compound, symmetry, functional, remark, ΔE_mix vs. P21/c ScSbO₄ and P21/c ScAsO₄ [meV/atom]
Sc₂SbAsO₈, "P1̄, no. 2", vdW-DF-C09, doubtful: it includes the strain energy of another functional's geometry, 8.331